Simulation summary

With rVV10, we obtain for Pt₂Hf₃SSe₉ (space group No. 156) a formation energy of -0.94 eV per atom.
With HSE06, we obtain for LaHgSbO (space group P4/nmm) a formation energy of -1.71 eV per atom.
Calculations on Pt₃Se₄TeS (space group No. 8) with vdW-DF3-opt2 yield a formation energy of -0.39 eV per atom.
Calculations on ordered W₀.₅Mo₀.₅Rh (space group No. 123) with HSE06 yield a formation energy of -0.22 eV per atom.